First-principles data

monoclinic Al2 Ga1 In1 P3 Sb1 in Cm / r2SCAN+D3(BJ)-ATM / formation energy per atom: -0.45 eV/atom
trigonal Ga2 Mn1 Ni3 in P-3m1 / HSE12 (remark: doubtful) / atomic volume: 12.5 A^3/atom
tetragonal Al2 As1 In1 P2 in I-4m2 / LDA (remark: doubtful) / conduction-band effective mass: 0.33 m_0
Li2HgSiS2Se2 in Fmm2 / r²SCAN / conduction-band effective mass: 0.22 m_0